Simulation summary

Randomly placed Ti atoms on Al sites in IrAl (space group Pm-3m) (2.8 per 100 lattice sites, or 6% of the Al sites) was studied in DFT-PBEsol, where its d_min(Ti–Ti) equals 3.07 Å, its smallest separation between any titanium atom and its nearest aluminum neighbour equals 2.95 Å, its smallest separation between any titanium atom and its nearest iridium neighbour equals 2.59 Å, its d_min(Al–Al) equals 2.97 Å, its smallest separation between any aluminum atom and its nearest iridium neighbour equals 2.58 Å and its d_min(Ir–Ir) equals 2.97 Å.